Computed values

According to r²SCAN, LaLu2O6Y [Pmn21] (remark: doubtful: it includes the strain energy of another functional's geometry) has a formation energy referenced to the Pnma phases of LaLuO3 and YLuO3 of 4.269 meV per atom.